Simulation summary

Crystal, Symmetry, System, Method, Remark, "Strain-induced shift in formation energy, uniaxial stress along [100], ε = +1% [meV]"
hcp Ru, P63/mmc, S on Ru's site, DFT (PBEsol), it may have changed its form; this method missed its lab check, -16